Computed values

Ge₉Si [I4̄m2, No. 119], [100], [001] shear strain component = +1.5%; GFN1-xTB (tight binding); softest optical mode frequency at q = 0 (negative if unstable): 49.95 cm-1
cubic BaSnO3 [Pm-3m], +1% uniaxial strain along [111], other dimensions held; vdW-DF2; softest optical mode frequency at q = 0 (negative if unstable): 101.6 cm-1